Computed values

A-type La2O3, O-site vacancy (VO), charge -2, spin 1, on the O site with 4 La at a mean 2.39 Å, about C3v symmetry, nucleus: La with 6 O at 2.42 to 2.81 Å, with the most spin
functional: DD-PBE0 on HSE06 geometries
remark: hardly checked against measurements for such a metal; the orbital term is left out, and may be large; the isotropic part lacks core polarization
isotropic HFCC for lanthanum-139: 209 MHz
axial component T of the ¹³⁹La A-tensor (A∥ = a_iso + 2T): 3.86 MHz

m-HfO2, La-vacancy pair (LaHf–VO), charge -2, spin 1/2, on the O site with 3 Hf at a mean 2.08 Å, about C1 symmetry, nucleus: La with 7 O at 2.25 to 3.15 Å, part of the defect, 3.49 Å from the atom with the most spin
functional: r²SCAN on HSE06 geometries
remark: hardly checked against measurements for such a metal; the isotropic part lacks core polarization
isotropic HFCC for lanthanum-139: -33.1 MHz
axial component T of the ¹³⁹La A-tensor (A∥ = a_iso + 2T): 6.15 MHz